Simulation summary

formula	system	method	remark	log K for binding at 25 °C	standard Gibbs free energy of reaction at 25 °C [kJ/mol]
[VO(H2O)5]²⁺ + C2O4²⁻ = [VO(C2O4)(H2O)3] + 2 H2O (aqueous)	ligand, in any protonation state: oxalate	ωB97M-V/SMD//B3LYP-D4 with 12 explicit outer waters	this method missed its lab check; the method's mean absolute error on like measurements is 2.5 log units; a structure keeps a stray imaginary mode	11.1	-63.5